Computed values

Crystal & Space group & Method & Bulk modulus [GPa] \\
\hline
Ag2Zn2AlGaSe6 & P1 & PET-OMAD-S+D3(BJ) (machine-learned potential) & 65 \\